With HSE06 hybrid DFT, we obtain for the rhombohedral CuSiSr2 (11-20) surface (R3m) (8.3 Å thick) an E_vac − EF of 2.76 eV.

With EAM (force field), we obtain for tetragonal Fe2PtTa (I-4m2) a volume of 13.3 Å3/atom.

Calculations on Mn2NiO8 (P-3) with LDA+U+SOC yield a maximum local spin moment of 1.590 Bohr magnetons and a maximum absolute site-resolved orbital moment m_orb of 0.221 Bohr magnetons.

With SevenNet-0 (machine-learned potential), we obtain for Ca2AgIn (Pmma) a bulk modulus B0 of 37 GPa.

Calculations on a neutral As vacancy defect (site 7 of 8) in rhombohedral ordered Ga0.75Al0.25As (R3m) (relative to the pure elements, supercell of 48 atoms) with PET-OMAD-S (machine-learned potential) yield an E_f of 2.95 eV.

Calculations on the (110) surface of Ba2MgSeO6 (Fm-3m) (8.4 Å film) with HSE06 hybrid DFT yield an E_surf of 1.12 J/m^2.

Calculations on the (100) surface of Mn2Zr2CGe2 (I4/mmm) (5.7 Å film) with MACE-MPA-0 (machine-learned potential) yield an E_surf of 1.61 J/m^2.

Calculations on a neutral La vacancy in La2CoCrO6 (R-3) (40-atom cell, from the pure elements) with SOGGA yield an E_f of 7.69 eV.

With HSE06 hybrid DFT, we obtain for Cl substituting for S (site 1 of 4) in Cd5ZnS4Se2 (P1) (1 in 8) a calculated maximum gap around the Fermi energy of 1.732 eV and a calculated E_LUMO − E_HOMO of 0.000 eV.

Calculations on a neutral Ta interstitial in tetragonal NbSi2TaY2 (P-4m2) (relative to the pure elements, supercell of 24 atoms) with HSE06 hybrid DFT (remark: doubtful: it includes the strain energy of another functional's geometry) yield an E_f of 4.69 eV.

With DFT (PBEsol), we obtain for tetragonal CoIr2Ru (P4/mmm) a bulk modulus B0 of 328 GPa.

With DFT (PBEsol), we obtain for Sn2SiSeS3 (Cm) (remark: doubtful) a harmonic average of the effective mass of holes over crystal directions of 0.291 mₑ.

Calculations on a neutral Ca antisite on the Lu site in cubic CaLu2O4 (Fd-3m) (supercell size: 28 atoms) with DFT (PBEsol) yield a calculated maximum gap around the Fermi energy of 3.771 eV and a calculated E_LUMO − E_HOMO of 0.000 eV.

With HSEsol, we obtain for substitutional Sn on the In site in monoclinic Hf5In2Nb (C2/m) (substitution level 1/8) a density of states within about 0.4 eV of the Fermi energy of 0.589 states/eV per atom.

With DFT-LDA, we obtain for monoclinic Cl2Sc2SeTe (C2/c) (remark: doubtful: it includes the strain energy of another functional's geometry) an excess enthalpy over a mechanical mixture of Pmmn ScSeCl and Pmmn ScTeCl of 7.362 meV/atom.

Calculations on rhombohedral Pt3Te2 (R32) with DFT (PBEsol) yield a lowest optical phonon frequency at Γ (imaginary shown as negative) of 100.0 cm⁻¹.

Calculations on triclinic GeNa4O4 (P-1) with DFT (PBEsol) yield a calculated maximum gap around the Fermi energy of 2.891 eV and a calculated E_LUMO − E_HOMO of 2.891 eV.

Calculations on the cubic Cu2HfIn (110) surface (Fm-3m) (8.9 Å thick) with HSE06 hybrid DFT yield an E_vac − EF of 4.60 eV.

Calculations on a neutral Bi vacancy in InBi (I4/m) (24-atom cell) with HSE06 hybrid DFT yield a density of states within about 0.4 eV of the Fermi energy of 0.456 states/eV per atom.

With DFT (PBEsol), we obtain for a (10-10) film of TaCrGe (about 12 Å thick (on the ordered crystal's own axes), with W for the outermost Ta) a mean nearest-neighbour (NN) spacing of 2.481 Å, a distance between the outermost atomic planes of 10.27 Å and a shortest interatomic distance between a substituted site and the remainder of the film of 2.463 Å.

Calculations on the hexagonal AlRuZr (10-10) surface (P-62m) (21.0 Å thick) with HSE12s yield a calculated bandgap of 0.00 eV.

Calculations on orthorhombic Ba3LaO4 (Pmn21) with r2SCAN meta-GGA yield a density of states within about 0.4 eV of the Fermi energy of 0.439 states/eV per atom.

Measurements on YC2 (I4/mmm) find a = 3.66, c = 6.169 Å (tetragonal, CaC2 type). With r2SCAN meta-GGA, we obtain for tetragonal YC2 (I4/mmm) a unit-cell edge length a of 3.676 Å and a lattice constant c of 6.185 Å.

Calculations on the orthorhombic O5PbTi2 (100) surface (Pmmn) (5.6 Å thick) with r2SCAN meta-GGA yield an E_surf of 0.86 J/m^2.

With rMS-RPBEl, we obtain for trigonal BaFe2O9SnSr2 (P-3m1) a magnetic moment per atom of 0.53 Bohr magnetons per atom.

Calculations on a neutral Cu-on-Mg antisite in MgSc4Ir2Cu (R-3m) (32-atom cell, from the pure elements) with r2SCAN+SOC (remark: doubtful: it includes the strain energy of another functional's geometry) yield an E_f of -0.46 eV.

With r2SCAN+D3(BJ), we obtain for a free-standing 2D crystal of monoclinic AsP (P21/m) (4-layer-thick film) a mean nearest-neighbour (NN) spacing of 2.320 Å, a distance between the outermost atomic planes of 15.35 Å and a mean interlayer d-spacing of 4.635 Å.

Calculations on the (110) surface of Sn4GeTe5 (I4) (13.9 Å film) with WC (remark: doubtful: it includes the strain energy of another functional's geometry) yield an E_surf of 0.31 J/m^2.

Calculations on a neutral O vacancy defect (2-fold site) in orthorhombic Hg2O3Zn (Cmc21) (relative to the pure elements, supercell of 36 atoms) with r2SCAN meta-GGA yield an E_f of 1.71 eV.

With r2SCANh, we obtain for Hg3Zn3Se2S2Te2 (Cm) a calculated bandgap of 0.87 eV.

Calculations on a neutral Cu antisite on the Mg site (site 1 of 2) in tetragonal CuMg4Pt5 (P4/mmm) (supercell size: 40 atoms) with SOGGA yield a density of states within about 0.4 eV of the Fermi energy of 0.301 states/eV per atom.

With DFT (PBEsol), we obtain for Ru substituting for Mn in Mn3Pt (Pm-3m) (8.33% Ru) (remark: doubtful) a unit-cell edge length a of 3.661 Å, an average distance from the dopant site to its 12 nearest neighbors of 2.591 Å and a relative change in volume per atom of 5.827 %.